Crystal & Space group & Functional & Average LO phonon energy [meV] \\
\hline
MgZn2Se3 & Cc & DFT-r2SCAN & 33 \\
BaZn2O3 & Immm & DFT-r2SCAN & 54 \\
RuAsTe & P2_1/c, no. 14 & DFT-r2SCAN & 33 \\
ScAlTe3 & Ama2 & r2SCAN+rVV10 and r2SCAN & 30 \\
BaHg2O2Cl2 & P4/mbm, no. 127 & DFT-r2SCAN & 26 \\
Mg3Se2S & Immm, no. 71 & DFT-r2SCAN & 41 \\
pre-perovskite PbTiO3 & I4/m & DFT-r2SCAN & 53 \\
InPSe2S2 & C2, no. 5 & r2SCAN+rVV10 and r2SCAN & 24 \\
Li2SrGeS4 & I-42m, no. 121 & DFT-r2SCAN & 37 \\
In2SnTe4 & I-4, no. 82 & r2SCAN+rVV10 and r2SCAN & 14 \\
LaBiO3 & R3c & DFT-r2SCAN & 61 \\
SrMg2BiSb & P3m1, no. 156 & r2SCAN+rVV10 and r2SCAN & 23 \\
Pb2TmSbO6 & R-3, no. 148 & DFT-r2SCAN & 46 \\
δ-yttrium(III) sulfide & P2_1/m, no. 11 & DFT-r2SCAN & 39 \\
lanthanum diphosphide (LaP2) & Cc, no. 9 & DFT-r2SCAN & 29 \\
Cu2HfTe2Se & C2/m & DFT-r2SCAN & 19 \\
Rb2LiVO4 & Cmc2_1, no. 36 & DFT-r2SCAN & 35 \\
Ho2MgSe4 & Fd-3m, no. 227 & r2SCAN+rVV10 and r2SCAN & 28 \\
ordered ZnTe0.8S0.2 & Imm2, no. 44 & r2SCAN+rVV10 and r2SCAN & 29 \\
Na2AuAs & Cmcm, no. 63 & DFT-r2SCAN & 19 \\
Mg3Ta2O8 & C2/c, no. 15 & DFT-r2SCAN & 78 \\
AgBi2VO6 & R3, no. 146 & DFT-r2SCAN & 52 \\
silver orthotellurate (Ag6TeO6) & R-3, no. 148 & DFT-r2SCAN & 27 \\
Pb2TeO5 & C2/c & DFT-r2SCAN & 48 \\
BaTaAsO6 & P312, no. 149 & DFT-r2SCAN & 56 \\
ZnTiSb2O6 & P1, no. 1 & DFT-r2SCAN & 54 \\
hafnium(IV) nitride (Hf3N4) & R-3m, no. 166 & DFT-r2SCAN & 68 \\
La4Bi2S9 & Pnma, no. 62 & r2SCAN+rVV10 and r2SCAN & 33 \\
Ba2CdAs2 & Cmc21 & r2SCAN+rVV10 and r2SCAN & 21 \\
YCuOTe & P4/nmm, no. 129 & DFT-r2SCAN & 34 \\
PtO2 & P63mc & r2SCAN+rVV10 and r2SCAN & 79 \\